Calculated properties

* Hf-O bond scission by aqueous HF₂⁻ in Hf(OH)₃-OSi(OH)₃ (a model cluster for Hf silicate), 3 further explicit waters, etchant at 1 mol/L, a path on which the metal first binds the new group: r²SCAN-D4/SMD//B3LYP-D4 (remark: this method missed its lab check; includes the metal's uptake of water; the metal may hold too few waters; forms with a further bridge, which can be much lower, were left out) G_rel of intermediate 3 (bond intact, new non-H2O ligand on metal, zero at separated reactants, 25 °C) -94.6 kJ mol⁻¹, ΔGPC relative to isolated reactants (T = 25 °C) -102.7 kJ mol⁻¹
* H₂PO₄⁻-promoted hydrolytic scission of the Si–N bond of the Si3N4 model cluster Si(NH₂)₃-NH₂ in water, 3 further explicit waters, etchant at 1 mol/L, associative path: ωB97M-V/SMD//B3LYP-D4 (remark: this method missed its lab check) Gibbs energy of the third reaction intermediate (adduct) minus the summed Gibbs energies of the individual reactants at 25 °C 14.0 kJ mol⁻¹, ΔG for forming the fourth intermediate, an adduct, from the isolated reactants at 25 °C 14.2 kJ mol⁻¹, ΔG(INT5, adduct) at 25 °C relative to separated reactants -4.2 kJ mol⁻¹, Gibbs free energy change ΔG from the free reactants to the 6th intermediate (adduct) at 25 °C -52.8 kJ mol⁻¹, Gibbs energy of the sixth transition state relative to the separated reactants (Si-O breaks and H transfer, 25 °C) 5.2 kJ/mol, free energy of the seventh intermediate, an adduct, with respect to the isolated reactants at 25 °C -51.0 kJ mol⁻¹
* the aqueous cleavage of the Si-O bond of SiF3-OAs(OH)2 (a cluster model of arsenic-doped oxide) by HF with H3O⁺, 3 further explicit waters, etchant at 1 mol/L, its parts already together, associative path: ωB97M-V/C-PCM//B3LYP-D4 (remark: this method missed its lab check) Gibbs energy of the third reaction intermediate (adduct) minus the summed Gibbs energies of the individual reactants at 25 °C 18.4 kJ mol⁻¹, relative Gibbs energy of TS4 (Si-O bond breaking, 25 °C, separated reactants set to zero) 34.6 kJ mol⁻¹, ΔGPC relative to isolated reactants (T = 25 °C) 21.6 kJ mol⁻¹
* aqueous H₂O₂ etch step on an oxidized Ti nitride surface (cluster Ti(OH)₃-NH₂, Ti-N bond broken, O-O bond kept), 3 further explicit waters, etchant at 1 mol/L, a path on which the metal first binds the new group: PBE0-D3(BJ)/SMD//B3LYP-D4 (remark: this method missed its lab check; includes the metal's uptake of water; the metal may hold too few waters) G_rel of intermediate 3 (bond intact, new non-H2O ligand on metal, zero at separated reactants, 25 °C) -55.6 kJ mol⁻¹, relative Gibbs energy of TS4 (Ti-N bond breaking, 25 °C, separated reactants set to zero) -7.4 kJ mol⁻¹, ΔGPC relative to isolated reactants (T = 25 °C) -54.3 kJ mol⁻¹
* aqueous cleavage of the Si-N bond of Si(OH)3-NHSiH3 (a cluster model of silicon nitride) by HO2⁻ (keeping its O-O bond), 3 further explicit waters, etchant at 1 mol/L, associative path: ωB97M-V/C-PCM//B3LYP-D4 (remark: this method missed its lab check) Gibbs energy of the third reaction intermediate (adduct) minus the summed Gibbs energies of the individual reactants at 25 °C 18.4 kJ mol⁻¹, ΔGPC relative to isolated reactants (T = 25 °C) -28.6 kJ mol⁻¹
* aqueous cleavage of the Si-O bond of SiF3-OAs(OH)2 (a cluster model of arsenic-doped oxide) by F⁻, 3 further explicit waters, etchant at 1 mol/L, associative path: ωB97M-V/SMD//B3LYP-D4 (remark: this method missed its lab check) Gibbs energy of the third reaction intermediate (adduct) minus the summed Gibbs energies of the individual reactants at 25 °C -10.7 kJ mol⁻¹, relative Gibbs energy of TS4 (Si-O bond breaking, 25 °C, separated reactants set to zero) -7.5 kJ mol⁻¹, ΔGPC relative to isolated reactants (T = 25 °C) -27.6 kJ mol⁻¹
* the aqueous cleavage of the Si-Ge bond of SiH(GeH3)(OH)-GeH3 (a cluster model of SiGe) by HF2⁻, 3 further explicit waters, etchant at 1 mol/L, associative path: ωB97M-V/SMD//B3LYP-D4 (remark: this method missed its lab check) Gibbs free energy of intermediate 3 (bond cleaved, new group on the central atom) relative to the separated reactants at 25 °C 31.5 kJ mol⁻¹, ΔGPC relative to isolated reactants (T = 25 °C) -93.1 kJ mol⁻¹
* the aqueous cleavage of the Si-O bond of Si(OH)F2-OSiH3 (a cluster model of SiO2) by NH2OH (by its O), 3 further explicit waters, etchant at 1 mol/L, associative path: r²SCAN-D4/SMD//B3LYP-D4 (remark: this method missed its lab check) Gibbs energy of the third reaction intermediate (adduct) minus the summed Gibbs energies of the individual reactants at 25 °C 41.1 kJ mol⁻¹, relative Gibbs energy of TS4 (Si-O bond breaking, 25 °C, separated reactants set to zero) 44.6 kJ mol⁻¹, ΔGPC relative to isolated reactants (T = 25 °C) 1.6 kJ mol⁻¹
* aqueous cleavage of the Si-H bond of Si(SiH3)(NH2)(OH)-H (a cluster model of silicon with nitrogen) by F⁻, 3 further explicit waters, etchant at 1 mol/L, associative path: PBE0-D3(BJ)/SMD//B3LYP-D4 (remark: this method missed its lab check) Gibbs energy of the third reaction intermediate (adduct) minus the summed Gibbs energies of the individual reactants at 25 °C 25.9 kJ mol⁻¹, relative Gibbs energy of TS4 (Si-H bond breaking, 25 °C, separated reactants set to zero) 65.9 kJ mol⁻¹, Gibbs energy of the fourth intermediate relative to the separated reactants (with the bond broken and a new group on the center, 25 °C) 30.9 kJ/mol, G(TS5) − G(separated reactants) for H transfer at 25 °C 34.4 kJ mol⁻¹, ΔGPC relative to isolated reactants (T = 25 °C) -52.5 kJ mol⁻¹
* Zr–O bond cleavage in Zr(OH)₃-OZr(OH)₃ (ZrO₂ cluster model) by two HF molecules in aqueous solution, 3 further explicit waters, etchant at 1 mol/L, its parts already together, a path on which the metal first binds the new group: ωB97M-V/SMD//B3LYP-D4 (remark: this method missed its lab check; includes the metal's uptake of water; the metal may hold too few waters; forms with a further bridge, which can be much lower, were left out) G_rel of intermediate 3 (bond intact, new non-H2O ligand on metal, zero at separated reactants, 25 °C) -140.2 kJ mol⁻¹, relative Gibbs energy of TS4 (Zr-O bond breaking, 25 °C, separated reactants set to zero) -132.9 kJ mol⁻¹, ΔGPC relative to isolated reactants (T = 25 °C) -137.5 kJ mol⁻¹
* the aqueous cleavage of the Si-N bond of Si(NH2)2(OH)-N(SiH3)2 (a cluster model of silicon nitride) by water (helped by H3PO4), 3 further explicit waters, etchant at 1 mol/L, associative path: ωB97M-V/C-PCM//B3LYP-D4 (remark: this method missed its lab check) Gibbs energy of the third reaction intermediate (adduct) minus the summed Gibbs energies of the individual reactants at 25 °C -34.1 kJ mol⁻¹, ΔG for forming the fourth intermediate, an adduct, from the isolated reactants at 25 °C -50.2 kJ mol⁻¹, free energy of TS5 (Si-O bond breaking) at 25 °C with respect to the separated reactants -14.8 kJ mol⁻¹, ΔG(INT5, adduct) at 25 °C relative to separated reactants -41.6 kJ mol⁻¹, Gibbs energy of the sixth transition state relative to the separated reactants (Si-O forms, 25 °C) -0.2 kJ/mol, Gibbs free energy change ΔG from the free reactants to the 6th intermediate (adduct) at 25 °C -8.4 kJ mol⁻¹
* aqueous-phase Si–N bond scission by HF + H₃O⁺ in the SiCN model cluster Si(NH₂)₃-N(CH₃)SiH₃, 3 further explicit waters, etchant at 1 mol/L, its parts already together, associative path: r²SCAN-D4/SMD//B3LYP-D4 (remark: this method missed its lab check) Gibbs energy of the third reaction intermediate (adduct) minus the summed Gibbs energies of the individual reactants at 25 °C -153.7 kJ mol⁻¹, ΔG for forming the fourth intermediate, an adduct, from the isolated reactants at 25 °C -128.6 kJ mol⁻¹, G(TS5) − G(separated reactants) for H transfer at 25 °C -127.7 kJ mol⁻¹, ΔG(INT5, adduct) at 25 °C relative to separated reactants -129.9 kJ mol⁻¹, Gibbs energy ΔG of transition state 6 (silicon–nitrogen bond cleavage) at 25 °C referenced to the reactants at infinite separation -110.9 kJ mol⁻¹, ΔGPC relative to isolated reactants (T = 25 °C) -208.8 kJ mol⁻¹
* aqueous-phase scission of the titanium–oxygen bond in Ti(OH)₃-OTi(OH)₃ (a molecular model for TiO₂) by the H₂PO₄⁻ ion, 3 further explicit waters, etchant at 1 mol/L, a path on which the metal first binds the new group: ωB97M-V/SMD//B3LYP-D4 (remark: this method missed its lab check; includes the metal's uptake of water; the metal may hold too few waters; forms with a further bridge, which can be much lower, were left out) G_rel of intermediate 3 (bond intact, new non-H2O ligand on metal, zero at separated reactants, 25 °C) -18.0 kJ mol⁻¹, relative Gibbs energy of TS4 (Ti-O bond breaking, 25 °C, separated reactants set to zero) 8.0 kJ mol⁻¹, Gibbs energy of the fourth intermediate relative to the separated reactants (with the bond whole and a new group other than water on the metal, 25 °C) 3.6 kJ/mol, free energy of TS5 (Ti-O bond breaking) at 25 °C with respect to the separated reactants 8.8 kJ mol⁻¹, ΔGPC relative to isolated reactants (T = 25 °C) 1.6 kJ mol⁻¹
* aqueous-phase Si–N bond scission by HF + H₃O⁺ in the SiCN model cluster Si(NH₂)₃-NHSi(CH₃)₃, 3 further explicit waters, etchant at 1 mol/L, its parts already together, associative path: ωB97M-V/C-PCM//B3LYP-D4 (remark: this method missed its lab check) Gibbs energy of the third reaction intermediate (adduct) minus the summed Gibbs energies of the individual reactants at 25 °C -162.7 kJ mol⁻¹, ΔG_TS4 relative to the sum of the isolated reactants (H transfer, T = 25 °C) -132.4 kJ mol⁻¹, ΔG for forming the fourth intermediate, an adduct, from the isolated reactants at 25 °C -132.7 kJ mol⁻¹, G(TS5) − G(separated reactants) for H transfer at 25 °C -109.3 kJ mol⁻¹, ΔG(INT5, adduct) at 25 °C relative to separated reactants -147.7 kJ mol⁻¹, Gibbs energy ΔG of transition state 6 (silicon–nitrogen bond cleavage) at 25 °C referenced to the reactants at infinite separation -119.2 kJ mol⁻¹
* HCl-mediated Si–N bond cleavage in the Si(NH₂)₂F-NHSiH₃ cluster model of SiN_x in water, 3 further explicit waters, etchant at 1 mol/L, its parts already together, associative path: ωB97M-V/C-PCM//B3LYP-D4 (remark: this method missed its lab check) Gibbs energy of the third reaction intermediate (adduct) minus the summed Gibbs energies of the individual reactants at 25 °C -66.0 kJ mol⁻¹, G(TS4) − G(separated reactants) for Si–Cl bond formation at 25 °C 2.8 kJ mol⁻¹, ΔG for forming the fourth intermediate, an adduct, from the isolated reactants at 25 °C -12.1 kJ mol⁻¹, free energy of TS5 (Si-N bond breaking) at 25 °C with respect to the separated reactants 9.2 kJ mol⁻¹, ΔGPC relative to isolated reactants (T = 25 °C) -40.2 kJ mol⁻¹
* aqueous cleavage of the Si-N bond of Si(NH2)3-NHSiH3 (a cluster model of silicon nitride) by acetic acid, 3 further explicit waters, etchant at 1 mol/L, associative path: LC-ωPBE-D3(BJ)/SMD//B3LYP-D4 (remark: this method missed its lab check) Gibbs energy of the third reaction intermediate (adduct) minus the summed Gibbs energies of the individual reactants at 25 °C -23.2 kJ mol⁻¹, ΔG for forming the fourth intermediate, an adduct, from the isolated reactants at 25 °C 21.3 kJ mol⁻¹, ΔG(INT5, adduct) at 25 °C relative to separated reactants 8.0 kJ mol⁻¹, Gibbs energy ΔG of transition state 6 (silicon–nitrogen bond cleavage) at 25 °C referenced to the reactants at infinite separation 22.0 kJ mol⁻¹, ΔGPC relative to isolated reactants (T = 25 °C) -48.1 kJ mol⁻¹
* H₃PO₄-aided reaction of Si(NH₂)F₂-NH₂ (SiN cluster model) with liquid water to break the Si-N bond, 3 further explicit waters, etchant at 1 mol/L, associative path: PBE0-D3(BJ)/SMD//B3LYP-D4 (remark: this method missed its lab check) Gibbs energy of the third reaction intermediate (adduct) minus the summed Gibbs energies of the individual reactants at 25 °C -80.3 kJ mol⁻¹, ΔG for forming the fourth intermediate, an adduct, from the isolated reactants at 25 °C -91.1 kJ mol⁻¹, free energy of TS5 (Si-O bond breaking) at 25 °C with respect to the separated reactants -32.1 kJ mol⁻¹, ΔG(INT5, adduct) at 25 °C relative to separated reactants -56.7 kJ mol⁻¹, Gibbs energy of the sixth transition state relative to the separated reactants (Si-O forms and H transfer, 25 °C) -34.4 kJ/mol, Gibbs free energy change ΔG from the free reactants to the 6th intermediate (adduct) at 25 °C -83.3 kJ mol⁻¹
* aqueous cleavage of the Si-O bond of Si(CH(CH3)2)(OH)2-OSiH3 (a cluster model of a low-k film or a silane's monolayer) by HF with H3O⁺, 3 further explicit waters, etchant at 1 mol/L, its parts already together, associative path: ωB97M-V/SMD//B3LYP-D4 (remark: this method missed its lab check) Gibbs energy of the third reaction intermediate (adduct) minus the summed Gibbs energies of the individual reactants at 25 °C 42.3 kJ mol⁻¹, ΔGPC relative to isolated reactants (T = 25 °C) 10.2 kJ mol⁻¹
* aqueous cleavage of the Si-H bond of Si(NH2)3-H (a cluster model of hydrogen-rich nitride or polysilazane) by water, 3 further explicit waters, in pure water, associative path: LC-ωPBE-D3(BJ)/SMD//B3LYP-D4 (remark: this method missed its lab check) Gibbs free energy of intermediate 3 (bond cleaved, new group on the central atom) relative to the separated reactants at 25 °C -9.0 kJ mol⁻¹, ΔG_TS4 relative to the sum of the isolated reactants (H transfer, T = 25 °C) -3.2 kJ mol⁻¹, ΔGPC relative to isolated reactants (T = 25 °C) -105.5 kJ mol⁻¹
* breaking of the silicon-silicon bond in Si(OH)₃-SiH₃ (a molecular model of silicon) by liquid water, 2 further explicit waters, in pure water, associative path: ωB97M-V/SMD//B3LYP-D4 (remark: this method missed its lab check; a structure keeps a stray imaginary mode) Gibbs free energy of intermediate 3 (bond cleaved, new group on the central atom) relative to the separated reactants at 25 °C 86.8 kJ mol⁻¹
* OH⁻-mediated Si–N bond breaking in the Si(NH₂)(OH)₂-NH₂ cluster model of silicon nitride in water, 3 further explicit waters, etchant at 1 mol/L, associative path: r²SCAN-D4/SMD//B3LYP-D4 (remark: this method missed its lab check) Gibbs energy of the third reaction intermediate (adduct) minus the summed Gibbs energies of the individual reactants at 25 °C -1.9 kJ mol⁻¹, ΔG_TS4 relative to the sum of the isolated reactants (H transfer, T = 25 °C) 9.2 kJ mol⁻¹, ΔG for forming the fourth intermediate, an adduct, from the isolated reactants at 25 °C 0.8 kJ mol⁻¹, ΔG(INT5, adduct) at 25 °C relative to separated reactants -2.1 kJ mol⁻¹, ΔGPC relative to isolated reactants (T = 25 °C) -56.2 kJ mol⁻¹
* H₃PO₄-aided reaction of Si(NHSiH₃)₂(NH₂)-NH₂ (SiN cluster model) with liquid water to break the Si-N bond, 3 further explicit waters, etchant at 1 mol/L, associative path: ωB97M-V/SMD//B3LYP-D4 (remark: this method missed its lab check) Gibbs energy of the third reaction intermediate (adduct) minus the summed Gibbs energies of the individual reactants at 25 °C -19.8 kJ mol⁻¹, ΔG_TS4 relative to the sum of the isolated reactants (H transfer, T = 25 °C) -19.6 kJ mol⁻¹, ΔG for forming the fourth intermediate, an adduct, from the isolated reactants at 25 °C -31.1 kJ mol⁻¹, free energy of TS5 (Si-O bond breaking) at 25 °C with respect to the separated reactants -1.6 kJ mol⁻¹, ΔG(INT5, adduct) at 25 °C relative to separated reactants -43.7 kJ mol⁻¹, Gibbs energy ΔG of transition state 6 (silicon–nitrogen bond cleavage) at 25 °C referenced to the reactants at infinite separation -19.9 kJ mol⁻¹
* OH⁻-mediated Si–O cleavage of SiF₃-OGe(OH)₃, a cluster model of oxidized SiGe, in aqueous solution, 3 further explicit waters, etchant at 1 mol/L, associative path: ωB97M-V/C-PCM//B3LYP-D4 (remark: this method missed its lab check) Gibbs energy of the third reaction intermediate (adduct) minus the summed Gibbs energies of the individual reactants at 25 °C -57.1 kJ mol⁻¹, ΔGPC relative to isolated reactants (T = 25 °C) -86.5 kJ mol⁻¹
* the aqueous cleavage of the Si-O bond of SiF2-O in the ring SiF2O(SiH2O)3 (a cluster model of SiO2) by acid hydrolysis with H3O⁺, 3 further explicit waters, etchant at 1 mol/L, associative path: LC-ωPBE-D3(BJ)/SMD//B3LYP-D4 (remark: this method missed its lab check; probably too high, as the hydronium must stay beside the bond) Gibbs energy of the third reaction intermediate (adduct) minus the summed Gibbs energies of the individual reactants at 25 °C 74.4 kJ mol⁻¹, ΔGPC relative to isolated reactants (T = 25 °C) 55.3 kJ mol⁻¹
* aqueous Si(OH)F₂-CH₂SiH₃ + HF₂⁻ reaction (Si-C bond broken, SiC or SiCO cluster model), 3 further explicit waters, etchant at 1 mol/L, associative path: ωB97M-V/SMD//B3LYP-D4 (remark: this method missed its lab check) Gibbs energy of the third reaction intermediate (adduct) minus the summed Gibbs energies of the individual reactants at 25 °C 5.0 kJ mol⁻¹, Gibbs energy of the fourth transition state relative to the separated reactants (Si-C breaks and H transfer, 25 °C) 106.9 kJ/mol, ΔGPC relative to isolated reactants (T = 25 °C) -100.8 kJ mol⁻¹
* the aqueous cleavage of the Si-N bond of Si(NH2)2F-NHSiH3 (a cluster model of silicon nitride) by water (helped by H3PO4), 3 further explicit waters, etchant at 1 mol/L, associative path: ωB97M-V/SMD//B3LYP-D4 (remark: this method missed its lab check) Gibbs energy of the third reaction intermediate (adduct) minus the summed Gibbs energies of the individual reactants at 25 °C -49.5 kJ mol⁻¹, Gibbs free energy of the fourth transition state (2 H transfers) relative to the separated reactants at 25 °C -46.4 kJ mol⁻¹, ΔG for forming the fourth intermediate, an adduct, from the isolated reactants at 25 °C -61.3 kJ mol⁻¹, free energy of TS5 (Si-O bond breaking) at 25 °C with respect to the separated reactants -3.4 kJ mol⁻¹, ΔG(INT5, adduct) at 25 °C relative to separated reactants -49.5 kJ mol⁻¹, Gibbs energy of the sixth transition state relative to the separated reactants (Si-O forms, 25 °C) -10.6 kJ/mol
* HF-mediated Si–N bond cleavage in the SiF₃-N(SiH₃)₂ cluster model of SiN_x in water, 3 further explicit waters, etchant at 1 mol/L, associative path: DLPNO-CCSD(T)/CBS//B3LYP-D4 plus ωB97M-V/SMD solvation (remark: this method missed its lab check) Gibbs energy of the third reaction intermediate (adduct) minus the summed Gibbs energies of the individual reactants at 25 °C -21.8 kJ mol⁻¹, relative Gibbs energy of TS4 (Si-N bond breaking, 25 °C, separated reactants set to zero) -10.3 kJ mol⁻¹, ΔGPC relative to isolated reactants (T = 25 °C) -35.3 kJ mol⁻¹
* HF₂⁻-mediated Si–N bond breaking in the Si(OH)₃-NHSiF₃ cluster model of silicon nitride in water, 3 further explicit waters, etchant at 1 mol/L, associative path: r²SCAN-D4/SMD//B3LYP-D4 (remark: this method missed its lab check) Gibbs energy of the third reaction intermediate (adduct) minus the summed Gibbs energies of the individual reactants at 25 °C 7.5 kJ mol⁻¹, relative Gibbs energy of TS4 (Si-N bond breaking, 25 °C, separated reactants set to zero) 9.8 kJ mol⁻¹, ΔGPC relative to isolated reactants (T = 25 °C) -32.8 kJ mol⁻¹
* Si nitride Si-N bond cleavage by HF + H₃O⁺ (Si(NH₂)₃-NHSi(NH₂)₃ cluster, water as solvent), 3 further explicit waters, etchant at 1 mol/L, its parts already together, associative path: PBE0-D3(BJ)/SMD//B3LYP-D4 (remark: this method missed its lab check) Gibbs energy of the third reaction intermediate (adduct) minus the summed Gibbs energies of the individual reactants at 25 °C -102.4 kJ mol⁻¹, ΔG_TS4 relative to the sum of the isolated reactants (H transfer, T = 25 °C) -102.5 kJ mol⁻¹, ΔG for forming the fourth intermediate, an adduct, from the isolated reactants at 25 °C -125.5 kJ mol⁻¹, G(TS5) − G(separated reactants) for H transfer at 25 °C -124.5 kJ mol⁻¹, ΔG(INT5, adduct) at 25 °C relative to separated reactants -164.1 kJ mol⁻¹, Gibbs free energy change ΔG from the free reactants to the 6th intermediate (adduct) at 25 °C -129.9 kJ mol⁻¹
* the aqueous cleavage of the Si-O bond of SiF3-OSi(OSiH3)3 (a cluster model of SiO2) by water, 3 further explicit waters, in pure water, associative path: ωB97M-V/SMD//B3LYP-D4 (remark: this method missed its lab check) Gibbs energy of the third reaction intermediate (adduct) minus the summed Gibbs energies of the individual reactants at 25 °C 16.0 kJ mol⁻¹, relative Gibbs energy of TS4 (Si-O bond breaking, 25 °C, separated reactants set to zero) 28.6 kJ mol⁻¹, ΔGPC relative to isolated reactants (T = 25 °C) 25.2 kJ mol⁻¹
* hydrolytic cleavage of the silicon–nitrogen bond of the SiCN model compound Si(NH₂)₃-N(CH₃)SiH₃ by H2O in an aqueous medium, 3 further explicit waters, in pure water, associative path: LC-ωPBE-D3(BJ)/SMD//B3LYP-D4 (remark: this method missed its lab check) Gibbs energy of the third reaction intermediate (adduct) minus the summed Gibbs energies of the individual reactants at 25 °C 51.4 kJ mol⁻¹, relative Gibbs energy of TS4 (Si-N bond breaking, 25 °C, separated reactants set to zero) 67.1 kJ mol⁻¹, ΔGPC relative to isolated reactants (T = 25 °C) -50.2 kJ mol⁻¹
* attack by HF₂⁻(aq) on the SiON model cluster Si(OSiH₃)₂(NH₂)-NHSiH₃ with rupture of the Si–N bond, 3 further explicit waters, etchant at 1 mol/L, associative path: ωB97M-V/SMD//B3LYP-D4 (remark: this method missed its lab check) Gibbs energy of the third reaction intermediate (adduct) minus the summed Gibbs energies of the individual reactants at 25 °C 1.6 kJ mol⁻¹, ΔG_TS4 relative to the sum of the isolated reactants (H transfer, T = 25 °C) 13.5 kJ mol⁻¹, ΔG for forming the fourth intermediate, an adduct, from the isolated reactants at 25 °C 12.9 kJ mol⁻¹, free energy of TS5 (Si-N bond breaking) at 25 °C with respect to the separated reactants 14.0 kJ mol⁻¹, ΔGPC relative to isolated reactants (T = 25 °C) -52.4 kJ mol⁻¹